Computed values

| compound | space group | method | magnetization M [μB per atom] |
|---|---|---|---|
| LiAgGe2Te3 | Cm, No. 8 | DFT (r2SCAN) | 0.0 |
| AgBr5Cl4 | P-4 | r2SCAN+rVV10 | 0.0 |
| La4Ge3S12 | R3c | r2SCAN+rVV10 | 0.0 |
| cubic cadmium indium sulfide | - | DFT (r2SCAN) | 0.0 |